compound	space group	system	method	remark	defect formation energy [eV]
CrIr3	#194	V_Ir×, 24-site supercell, μ_Ir at the Ir-rich limit	r²SCAN	-	2.22
AuGeAs2	#122	V_Ge×, 32-site supercell, all Δμ = 0 relative to the elemental phases	HSE	doubtful: it includes the strain energy of another functional's geometry	2.60
PtTiNb2S8	#156	V_Nb× (site 1 of 2), 36-site supercell, all Δμ = 0 relative to the elemental phases	r2SCAN+D3(BJ)	-	5.58
AsSe2	-	V_Se× (next to 1 As) in a sheet, 30-site supercell, μ_Se at the Se-rich limit	GGA-PBEsol	-	1.04
In6N2P3As	#8	V_In× (site 2 of 4), 36-site supercell, all Δμ = 0 relative to the elemental phases	OFR2	doubtful: it includes the strain energy of another functional's geometry	2.68
Sc4AuAg2In	#166	V_Ag×, 32-site supercell, all Δμ = 0 relative to the elemental phases	AM05	doubtful: it includes the strain energy of another functional's geometry	1.62
Ba2SrCa	#99	Ba_i×, 32-site supercell, all Δμ = 0 relative to the elemental phases	HSE	doubtful: it includes the strain energy of another functional's geometry	1.73
SrCa3Zn8	#8	V_Zn× (site 2 of 4), 36-site supercell, all Δμ = 0 relative to the elemental phases	BEEF-vdW	doubtful: it includes the strain energy of another functional's geometry	1.04
PtPd2Al	#69	Pt_Al×, 32-site supercell, all Δμ = 0 relative to the elemental phases	GGA-PBEsol	-	3.31
In3Al2N5	#44	V_Al×, 30-site supercell, all Δμ = 0 relative to the elemental phases	r2SCAN+rVV10	-	9.18
1:2 ordered perovskite Ba3CoTa2O9	-	Co_Ta×, 30-site supercell, all Δμ = 0 relative to the elemental phases	DFT-LDA	doubtful: it includes the strain energy of another functional's geometry	8.08
Ba2In5Al3	#115	V_Al× (5-fold site), 30-site supercell, all Δμ = 0 relative to the elemental phases	r2SCAN+SOC	doubtful: it includes the strain energy of another functional's geometry	0.94
In5Al3As8	#6	V_Al× (site 3 of 3), 32-site supercell, all Δμ = 0 relative to the elemental phases	GGA-PBEsol	-	3.54
NaCaLuH6	P-6	neutral H vacancy (10-fold site), 27-atom cell, from the pure elements	r²SCAN	-	1.41
NaIn2GaI4	#10	V_Ga×, 32-site supercell, all Δμ = 0 relative to the elemental phases	PET-OMat-S (machine-learned potential)	-	0.17
Hf4IrZn3	#47	Ir_Hf× (next to 8 Zn), 32-site supercell, all Δμ = 0 relative to the elemental phases	optB88-vdW	doubtful: it includes the strain energy of another functional's geometry	0.73
Be12Nb	I4/mmm	neutral Nb-on-Be antisite (12-fold site), 52-atom cell, Nb-rich	BLYP	doubtful: it includes the strain energy of another functional's geometry	3.97
RbLi2SbSe4	I-42m	neutral Kr interstitial, 64-atom cell, from the pure elements	HSE	doubtful: it includes the strain energy of another functional's geometry	1.53
Mg2Al2S2Se3	-	V_Se× (3-fold site) in a sheet, 36-site supercell, all Δμ = 0 relative to the elemental phases	MACE-MPA-0+D3(BJ) (machine-learned potential)	-	3.97
HfZrN2	#59	V_Zr×, 32-site supercell, all Δμ = 0 relative to the elemental phases	r²SCAN	-	3.84
Y3Zn11	C2/m	neutral Y interstitial, 28-atom cell, Y-rich	MS-B86bl	doubtful: it includes the strain energy of another functional's geometry	2.37
Hg2Zn4S3Se3	P1	neutral S interstitial, 24-atom cell, from the pure elements	GGA-PBEsol	-	1.48
W2Ru3Co3	#187	W_Co×, 24-site supercell, all Δμ = 0 relative to the elemental phases	DFT-LDA	doubtful: it includes the strain energy of another functional's geometry	0.52
CsVP2S7	C2	neutral S vacancy (site 4 of 4), 33-atom cell, from the pure elements	r²SCAN	-	1.36
ZrPdIn5	#123	In_i×, 28-site supercell, all Δμ = 0 relative to the elemental phases	DFT-LDA	doubtful: it includes the strain energy of another functional's geometry	1.40
Al3P2As	#115	V_Al× (site 2 of 4), 48-site supercell, all Δμ = 0 relative to the elemental phases	r2SCAN+D3(BJ)-ATM	doubtful: the cell, or its vacuum, may be too small for this result	4.76
NiIn6Bi2	P31m	neutral Bi interstitial, 27-atom cell, from the pure elements	GGA-PBEsol	doubtful: the cell, or its vacuum, may be too small for this result	0.25
In2SbBi	P-4m2	neutral Bi-on-Sb antisite, 32-atom cell, from the pure elements	PET-OMAD-S (machine-learned potential)	-	0.25
VCrPd6	#123	Cr_Pd× (next to 4 Cr and 8 Pd), 32-site supercell, all Δμ = 0 relative to the elemental phases	r²SCAN	doubtful: it includes the strain energy of another functional's geometry	0.63
Ge8S3Se4Te	Cm	neutral Ge vacancy (site 2 of 8), 48-atom cell, from the pure elements	MACE-MPA-0 (machine-learned potential)	-	-0.37
InGa2AlAs4	Pmm2	neutral As-on-In antisite, 32-atom cell, from the pure elements	OFR2	doubtful: it includes the strain energy of another functional's geometry	1.89
Ca2Ir2GeSi	#99	Ir_Ge×, 24-site supercell, all Δμ = 0 relative to the elemental phases	HSE	doubtful: it includes the strain energy of another functional's geometry	1.84